Simulation summary

At the transition-state theory on ωB97M-V//r²SCAN+rVV10 level, the reaction Hf(NMe2)4 → Hf(NMe2)3* + NMe2* (Hf(NMe2)4 = tetrakis(dimethylamido)hafnium) at a full inhibitor layer of aniline (bound by aniline → C6H6N* + H*; 1.7 per nm²), less one molecule per cell, on clean, unfunctionalized surface of amorphous HfO2 (1.19 nm² cell, gas at 10 Pa) (remark: not checked against measurements; from a constrained structure, not a true saddle; one patch of a glass that a learned potential made; other bonds change too; the constraint may raise the top; the reference layer relaxed to a lower form; with estimated vibrations) shows a log10 of the net rate per site in s⁻¹, ignoring competing reactions (150 °C) of -0.1, a log10 of the net rate per site in s⁻¹, ignoring competing reactions (250 °C) of 2.4 and a log10 of the net rate per site in s⁻¹, ignoring competing reactions (350 °C) of 3.8. At the transition-state theory on rev-vdW-DF2//r²SCAN+rVV10 level, the reaction Ru(tmm)(CO)3 → Ru(tmm)(CO)2* + CO* (Ru(tmm)(CO)3 = tricarbonyl(trimethylenemethane)ruthenium) at a full inhibitor layer of butylsilane (bound by SiH3(nBu) → SiC4H10* + H2; 6.3 per nm²) on clean (0001) surface of ruthenium (1.57 nm² cell, gas at 10 Pa) (remark: not checked against measurements; from a constrained structure, not a true saddle; other bonds change too; the inhibitors move aside, over an unknown barrier; the reference layer relaxed to a lower form; with estimated vibrations) shows a Arrhenius activation energy of the reaction from the adsorbed state (250 °C) of 7.01 eV, a log10 of the rate constant of the reaction from the adsorbed state in s⁻¹ (250 °C) of -55.1 and a log10 of the reaction probability per collision (250 °C) of -70.8. At the r²SCAN+rVV10 level, the reaction Mo(CO)6 → Mo(CO)5* + CO on Si0.5Ge0.5(100), with OH on each dimer's Si and H on its Ge, on alternate sides of the row (1.22 nm² cell) (remark: this method missed its lab check on barriers; one random arrangement of the alloy) shows an activation barrier (from the adsorbed state) of 1.28 eV and a transition-state energy (relative to the separated reactants) of 0.67 eV. At the transition-state theory on ωB97M-V//r²SCAN+rVV10 level, H2O adsorbed on a full inhibitor layer of ethanol (bound by EtOH + OH* → C2H5O* + H2O; 3.4 per nm²) on amorphous MoO3 with 4.1 OH/nm² (model of the native oxide on Mo) (1.46 nm² cell, gas at 10 Pa) (remark: r2SCAN+rVV10 missed its lab check on layers' densities and losses; one patch of a glass that a learned potential made) shows a log10 of the equilibrium fractional coverage by the intact molecule, ignoring reactions (250 °C) of -8.8. At the transition-state theory on r²SCAN+rVV10 level, the reaction [C6H13S]* + MoCl5 → Cl* + [C6H13S]MoCl4* at a full inhibitor layer of hexanethiol (bound by HexSH → C6H13S* + ½ H2; 5.9 per nm²), less one molecule per cell, on clean (110) surface of molybdenum (1.54 nm² cell, gas at 10 Pa) (remark: not checked against measurements; from a constrained structure, not a true saddle; the adsorbed precursor is ionized, so this holds only at about one per cell; the reference layer relaxed to a lower form; the top may be a constrained point on the way into the layer; with estimated vibrations) shows a log10 of the prefactor of the reaction from the adsorbed state in s⁻¹ (400 °C) of 12.2 and a log10 of the rate constant of the reaction from the adsorbed state in s⁻¹ (400 °C) of 5.0. At the rev-vdW-DF2//r²SCAN+rVV10 level, the reaction [C6H5N]H* + Mn(iPr-amd)2 → [C6H5N]Mn(iPr-amd)* + HiPr-amd (Mn(iPr-amd)2 = bis(N,N'-diisopropylacetamidinato)manganese) at a full inhibitor layer of aniline (bound by aniline → C6H6N* + ½ H2; 4.5 per nm²), less one molecule per cell, on clean TiN(100) (1.78 nm² cell) (remark: not checked against measurements) shows a reaction energy (from the separated reactants to the adsorbed products) of 2.12 eV. According to transition-state theory on optB88-vdW//r²SCAN+rVV10, the reaction butanal → butanal* (bound by its C and its O, with one of the surface's OH pulled off it and onto the C in the product's settled form) on amorphous Al2O3 with 7.2 OH per nm² (1.11 nm² cell, gas at 10 Pa) (remark: r2SCAN+rVV10 missed its lab check on sticking probabilities; one patch of a glass that a learned potential made; the slab has a lower form) has a log10 of the reverse rate constant in s⁻¹ (250 °C) of 1.7. At the transition-state theory on rev-vdW-DF2//r²SCAN+rVV10 level, the reaction Mo(CO)6 → MoC6O6(NH2)* (in which the surface's Si-N bond parts, with what it took from the surface in brackets) at a full inhibitor layer of octylphosphonic acid (bound by OctPO3H2 + NH2* → PC8H18O3* + NH3; 4.3 per nm²) on a-Si3N4 surface bearing 4.3 NH2 groups and 4.3 NH groups per nm² (1.16 nm² cell, gas at 10 Pa) (remark: not checked against measurements; from a constrained structure, not a true saddle; its edge-sharing tetrahedra may be unusually reactive; one patch of a glass that a learned potential made; other bonds change too; the final products' energy is unknown; the slab has a lower form; with estimated vibrations) shows a log10 of the net rate per site in s⁻¹, ignoring competing reactions (150 °C) of -96.4, a log10 of the net rate per site in s⁻¹, ignoring competing reactions (250 °C) of -78.1 and a log10 of the net rate per site in s⁻¹, ignoring competing reactions (350 °C) of -65.6. According to rev-vdW-DF2//r²SCAN+rVV10, bis(cyclopentadienyl)ruthenium adsorbed on amorphous Si2N2O with surface coverages of 1.7 nm⁻² for NH2, 3.4 nm⁻² for OH and 3.4 nm⁻² for NH (1.18 nm² cell) (remark: not checked against measurements; one patch of a glass that a learned potential made; the slab has a lower form) has a molecular adsorption energy (negative if bound) of -0.68 eV. At the r²SCAN+rVV10 level, H2 adsorbed on amorphous SiO2 with 4.1 OH per nm², carrying the product of O-H* + Ru(acac)2(CO)2 → O-Ru(acac)(CO)2* + Hacac (1.45 nm² cell) (remark: not checked against measurements; one patch of a glass that a learned potential made; the precursor's own reaction is doubtful; the slab has a lower form) shows a molecular adsorption energy (negative if bound) of -0.79 eV. According to r²SCAN+rVV10, the reaction [C6H5O3P]H* + MoCl5 → [C6H5O3P]MoCl4* + HCl at a full inhibitor layer of phenylphosphonic acid (bound by PhPO3H2 → PC6H6O3* + ½ H2; 2.0 per nm²) on clean (110) surface of tungsten (1.48 nm² cell) has a Bader charge of the reacting O atom at the transition state of -1.47 e, a Bader charge of the reacting H atom at the transition state of 0.52 e, a Bader charge of the reacting Mo atom at the transition state of 1.94 e and a Bader charge of the reacting Cl atom at the transition state of -0.50 e. According to r²SCAN+rVV10, the reaction HfCp(OMe)3 → Hf(C5H5)(OMe)2* + OMe* (HfCp(OMe)3 = (cyclopentadienyl)trimethoxohafnium) at a full inhibitor layer of acetylacetone (enol) (bound by Hacac → C5H7O2* + ½ H2; 2.7 per nm²) on clean (111) surface of copper (1.48 nm² cell) (remark: an unconfirmed saddle; the inhibitors move aside, over an unknown barrier) has a Bader charge of the reacting Cu atom at the transition state of 0.20 e, a Bader charge of the reacting Hf atom at the transition state of 2.58 e and a Bader charge of the reacting O atom at the transition state of -1.14 e. At the transition-state theory on rev-vdW-DF2//r²SCAN+rVV10 level, the reaction Ru(EtCp)* + H2 → RuH* + EtCpH on amorphous Ta2O5 with 4.7 OH per nm² after the reaction O-H* + Ru(EtCp)(dmpd) → O-Ru(EtCp)* + Hdmpd (1.27 nm² cell, gas at 10 Pa) (remark: not checked against measurements; a bond of the adsorbed molecule is much longer than in the gas; a structure isn't fully relaxed; from a constrained structure, not a true saddle; one patch of a glass that a learned potential made; the precursor's own reaction is doubtful; the slab has a lower form; with estimated vibrations) shows a log10 of the net rate per site in s⁻¹, ignoring competing reactions (150 °C) of -38.8, a log10 of the net rate per site in s⁻¹, ignoring competing reactions (250 °C) of -29.9, a log10 of the net rate per site in s⁻¹, ignoring competing reactions (350 °C) of -23.9 and a log10 of the net rate per site in s⁻¹, ignoring competing reactions (450 °C) of -19.6. According to r²SCAN+rVV10, H2 adsorbed on Si(100)-(2×1), with one H on each dimer atom, carrying the product of Si-H* + Ru(dmpd)2 → Si-Ru(dmpd)* + Hdmpd (with further changes of bonds) (1.18 nm² cell) (remark: not checked against measurements; includes a rearrangement of the surface; the precursor's own reaction is doubtful) has a molecular adsorption energy (negative if bound) of -0.13 eV. At the transition-state theory on rev-vdW-DF2//r²SCAN+rVV10 level, the reaction [C5H4N]* + HfCl4 → Cl* + [C5H4N]HfCl3* at a full inhibitor layer of pyridine (bound by pyridine → C5H4N* + H*; 3.8 per nm²), less one molecule per cell, on bare TiSi2 (C54) (001) (1.57 nm² cell, gas at 10 Pa) (remark: not checked against measurements; a lower path may exist; from a constrained structure, not a true saddle; the slab has a lower form; the top may be a constrained point on the way into the layer; with estimated vibrations) shows a log10 of the rate constant of the reaction from the adsorbed state in s⁻¹ (250 °C) of -6.0. According to RPBE//r²SCAN+rVV10, the reaction HfCp(NMe2)3 → Hf(NMe2)3* + C5H5* (HfCp(NMe2)3 = (cyclopentadienyl)tris(dimethylamido)hafnium) on clean NiAl(110) (0.92 nm² cell) (remark: not checked against measurements) has a reaction energy (from the separated reactants to the adsorbed products, with the surface annealed) of 1.69 eV.